Compound; System; Method; Net moment [μB/atom]
CoPt; film with its surfaces parallel to the (11-20) planes, thickness ≈ 8 Å, indexed as {110} in the underlying cubic cell, Ni substituted for the outermost Co; PBE; 0.97